DFT results

compound; space group; case; functional; remark; result
Hf2Si; I4/mcm; (101)-oriented surface, 10.0 Å thick film; SCAN; -; density of states within about 0.2 eV of the Fermi energy 0.555 states/eV per atom
AlInN8Y6; C2/m; -; r²SCAN; -; "calculated maximum bandgap in the neighbourhood of the Fermi energy 1.107 eV; calculated occupied-unoccupied gap 1.107 eV"
NTiW; P3m1; neutral vacant tungsten site (Va_W), 27 atoms per supercell; r²SCAN; -; density of states within about 0.4 eV of the Fermi energy 0.422 states/eV per atom
GeHf2; I4/mcm; -; PBEsol; -; average volume per atom 19 Å3/atom
YSc4N5; C2/m; -; PET-OMat-S+D3(BJ) (machine-learned potential); without LO-TO splitting; top zone-centre optical mode 618 cm⁻¹
CrN3Ti2; I4/mmm; (110)-oriented surface, 6.3 Å thick film; PBE; -; "density of states within about 0.2 eV of the Fermi energy 0.286 states/eV per atom; spin polarization near the Fermi level -4.80 %; largest on-site spin moment 2.425 μB"
Si2Ta; Fddd; (001)-oriented surface, 13.0 Å thick film; LDA; -; density of states within about 0.2 eV of the Fermi energy 0.616 states/eV per atom
2H-S2Sn; P-3m1; sheet, 3 monolayers; PBE+D3(BJ); -; "mean nearest-neighbour distance 2.583 angstrom; vertical height h between the lowest and highest atoms 14.62 angstrom; average interlayer spacing 5.828 angstrom"
AsIn3P2; I-4m2; -; PBEsol; -; calculated minimum vertical band gap 0.248 eV
FeKLaO6Ta; P4mm; substitutional nitrogen impurity at the oxygen site (N_O) (site 1 of 4), x_N = 16.7%; HSE03; not the ground state; "net spin magnetization integrated over the cell 4.003 μB; largest on-site spin moment 3.453 μB"
CaAg; P4/mmm; -; PW91; doubtful: the cell and its end members may not have kept one structure; ΔH_mix from the Fm-3m end members Ca and Ag -346.7 meV atom⁻¹
BeBr2; P3121; substitutional boron impurity at the beryllium site (B_Be), substitution level 1/9; PBE; -; "net spin magnetization integrated over the cell 1 μB; largest on-site spin moment 0.394 μB"
C2GeSi2Sn; Cm; (010)-oriented surface, 3.4 Å thick film; PBEsol; -; specific surface energy 0.9 J m⁻²
BaSc4Si3; P4/mmm; neutral vacant scandium site (Va_Sc), 32 atoms per supercell; r²SCAN; -; density of states within about 0.4 eV of the Fermi energy 0.683 states/eV per atom
tetragonal O2Zr; -; (100)-oriented surface, 5.4 Å thick film; PBE0@PBE; -; VBM depth below vacuum 6.2 eV
AgAl; R-3m; neutral vacant silver site (Va_Ag), 32 atoms per supercell; r²SCAN+D3(BJ)-ATM; -; density of states within about 0.4 eV of the Fermi energy 0.307 states/eV per atom
MoNbReS6; Cm; sheet, 1 layer thick; r²SCAN+D3(BJ); -; CBM depth below vacuum 4.6 eV
L12 Cu3Pd; Pm-3m; substitutional platinum impurity at the palladium site (Pt_Pd), substitution level 1/8; PBEsol; -; density of states within about 0.4 eV of the Fermi energy 0.388 states/eV per atom
SSb2SeTe; P21/m; (010)-oriented surface, 4.1 Å thick film; HSEsol; -; VBM depth below vacuum 5.8 eV
CoNi3Si8; Pm-3m; neutral vacant silicon site (Va_Si), 24-atom cell, chemical potentials of the pure elements; LDA; doubtful: it includes the strain energy of another functional's geometry; E_form 1.9 eV
zinc-blende AlP; F-43m; (110) surface, 5.8 Å film; PET-OMAD-S (machine-learned potential); -; specific surface energy 1.1 J m⁻²
OSZr; P3m1; sheet, 2 monolayers; HSE06@PBE; doubtful; VBM depth below vacuum 3.7 eV
Ge3Si2Sn; P3m1; neutral tin-on-germanium antisite (Sn_Ge) (site 2 of 6), 48-atom cell, chemical potentials of the pure elements; PBEsol; -; E_form 0.2 eV
BaO6SrTi2; Fm-3m; -; MACE-MPA-0 (machine-learned potential); doubtful: the cell and its end members may not have kept one structure; energy of mixing ΔE_mix (reference states: SrTiO3 and BaTiO3, both in space group I4/mcm) 6.666 meV atom⁻¹